cubic molybdenum (Mo) (Im-3m), (100) cleavage with Pt replacing Mo atoms at the fracture plane, 1 Pt per 4 primitive in-plane unit cells (planar density 2.52 × 10¹⁴ cm⁻²), electrically neutral cell, fracture plane between layers initially 1.58 Å apart / r2SCAN (remark: not checked against measurements; r2SCAN probably overstates the clean faces' magnetism) / rigid ΔW_sep per Pt atom (doped minus pure crystal) -2.23 eV / critical cleavage stress σc for rigid separation 37.8 GPa / relative shift of the maximum traction from the pure-crystal value -11.9 %